Q: What does r2SCAN on HSE06 geometries give for vanadium (V, which isn't a vacancy) on Si's site next to a vacancy of C in 4H-SiC (P63mc) (4H polytype, charge +1, spin 1, on the hexagonal site of C and the hexagonal site of Si, about C3v symmetry, nucleus: C with 3 Si at 1.86 to 1.89 Å and 1 V at 2.01 Å, 2.01 Å from the atom with the most spin, mean of 3 alike)?
A: The site spin magnetisation (Voronoi-cell integration) is -0.022 electrons.

Q: What does DD-PBE0 on HSE06 geometries give for a Te-for-O substitution in baddeleyite-type hafnium dioxide (charge -1, spin 1/2, on the O site with 3 Hf at a mean 2.08 Å, about C1 symmetry, nucleus: Te with 4 Hf at 2.58 to 2.91 Å and 4 O at 2.68 to 2.95 Å, part of the defect, 2.58 Å from the atom with the most spin)?
A: The site spin magnetisation (Voronoi-cell integration) is 0.011 electrons.